## C4 Pb7 Si1 in No. 156
DFT (LDA) results
remark: doubtful: it includes the strain energy of another functional's geometry
ΔEf: 0.90 eV per atom

## In3 Rh2 Ru1 in No. 123
DFT (r2SCAN) results
ΔEf: -0.36 eV per atom

## Rh3Cd2In in P4/mmm
DFT (r2SCAN) results
ΔEf: -0.29 eV per atom

## Cu4 Pt1 Sr1 in No. 187
DFT (PBEsol) results
ΔEf: -0.22 eV per atom

## Fe1 La3 Sn1 in No. 99
hybrid DFT (HSE06) results
remark: doubtful: it includes the strain energy of another functional's geometry
ΔEf: -0.16 eV per atom

## Be1 Cd5 S2 Te4 in No. 156
DFT (LDA) results
ΔEf: -0.43 eV per atom

## Cd1 Hf1 Ni4 in No. 216
hybrid DFT (HSE06) results
ΔEf: -0.27 eV per atom

## Cu2 Mo5 in No. 12
DFT (r2SCAN) results
ΔEf: 0.33 eV per atom